Task: estimate the DFT-r2SCAN result for GeO<sub>4</sub>Si (I-4).
Answer: density 2.98 g/cm³, energy above competing phases 50 meV/atom and cohesive energy 5.69 eV/atom